Calculated properties

CaY2Ge4O12 (Cmme)
functional: DFT-HSE06
ion-clamped dielectric constant: 3.15
refractive index n: 1.78
linear birefringence: 0.012
reflectance R (hν < Eg): 0.078
high-frequency polarizability α∞: 25.4 Å³ per formula unit

Na3As-type trisodium phosphide
functional: DFT-HSE06
ion-clamped dielectric constant: 6.42
refractive index n: 2.53
linear birefringence: 0.019
reflectance R (hν < Eg): 0.189
high-frequency polarizability α∞: 14.2 Å³ per formula unit

Ba3CaO6Pd (R-3c, No. 167)
functional: DFT-r2SCAN
ion-clamped dielectric constant: 4.79
lattice contribution to the static dielectric constant: 9.59
refractive index n: 2.19
linear birefringence: 0.045
reflectance R (hν < Eg): 0.139
high-frequency polarizability α∞: 23.6 Å³ per formula unit

BaF8Sn2Zn (P-1, No. 2)
functional: r²SCAN and r²SCAN+rVV10
ion-clamped dielectric constant: 3.05
lattice contribution to the static dielectric constant: 30.4
refractive index n: 1.75
linear birefringence: 0.108
reflectance R (hν < Eg): 0.074
high-frequency polarizability α∞: 17.8 Å³ per formula unit

SrBiNbO6 (P-31c)
functional: DFT-r2SCAN
ion-clamped dielectric constant: 4.45
lattice contribution to the static dielectric constant: 14.9
refractive index n: 2.11
linear birefringence: 0.500
reflectance R (hν < Eg): 0.127
high-frequency polarizability α∞: 17.6 Å³ per formula unit

Ba4Nb2O9 (P-3m1)
functional: DFT-HSE06
ion-clamped dielectric constant: 3.84
refractive index n: 1.96
linear birefringence: 0.112
reflectance R (hν < Eg): 0.105
high-frequency polarizability α∞: 29.5 Å³ per formula unit

GaO3Si (P-31m, No. 162)
functional: DFT-HSE06
ion-clamped dielectric constant: 3.21
refractive index n: 1.79
linear birefringence: 0.052
reflectance R (hν < Eg): 0.081
high-frequency polarizability α∞: 5.79 Å³ per formula unit

IrMgO6Sr2 (I4/m, No. 87)
functional: r²SCAN and HSE06
ion-clamped dielectric constant: 5.20
lattice contribution to the static dielectric constant: 13.0
refractive index n: 2.28
linear birefringence: 0.035
reflectance R (hν < Eg): 0.152
high-frequency polarizability α∞: 17.0 Å³ per formula unit